r2SCAN meta-GGA gives Ru on Sn's site in Zn2SnO4 [P4122] a Bader charge on Ru for defect charge state q = +2 of 2.16 e, a Bader charge on Ru for defect charge state q = +1 of 2.10 e, a Bader charge on Ru for defect charge state q = 0 of 1.85 e and a Bader charge on Ru for defect charge state q = -1 of 1.51 e.